Simulation summary

At the HSE06 level, scandium on the silicon site in 4H-silicon carbide (4H polytype, charge 0, spin 1/2, on the quasi-cubic site of Si, about Cs symmetry, nucleus: C with 4 Si at 1.90 to 1.93 Å, 3.18 Å from the atom with the most spin) shows a ¹³C isotropic hyperfine parameter a_iso of 2.26 MHz, a dipolar ¹³C hyperfine coupling constant T (A∥ = a_iso + 2T) of 3.41 MHz, a Voronoi spin population of the atom of 0.030 electrons, a s-projected spin magnetization within the atom's PAW sphere of 0.001 electrons and a p contribution to the site's PAW-sphere spin magnetisation of 0.019 electrons.
According to r2SCAN on HSE06 geometries, a substitutional gold dopant in C (carbon) (space group Fd-3m) (charge +2, spin 1/2, about C3v symmetry, nucleus: C with 3 C at 1.48 to 1.51 Å and 1 Au at 1.90 Å, 3.16 Å from the atom with the most spin, mean of 3 alike) (remark: in a test radical the isotropic part was over 25% off the all-electron value) has a ¹³C isotropic hyperfine parameter a_iso of 7.18 MHz and a dipolar ¹³C hyperfine coupling constant T (A∥ = a_iso + 2T) of 5.54 MHz.